PBEsol run on diffusion of Cu along the (20-21)[1-210] symmetric tilt GB in hcp Ru (remark: the same calculation in r2SCAN missed its lab check) finished: relative stability of substitutional Cu (energy above the lowest-energy Cu state there) = 0.00 eV, excess energy of the Cu_Ru–V_Ru defect complex over the most favorable Cu state there = 1.94 eV